formula & case & theory & remark & reverse reaction barrier with the products still adsorbed [eV] \\
\hline
H-terminated Si(111) with one H per top-layer Si atom & etch step (*Si)GeBr3 + H(g) → *Si• + GeHBr3(g) (H• breaking the last Ge-Si back bond, from the Ge side), 1.15 nm² cell & HSE06-D3(BJ)//r²SCAN+rVV10 & this method missed its lab check on barriers; its electronic state is in doubt; semilocal DFT tends to lower or remove radicals' barriers & 1.04 \\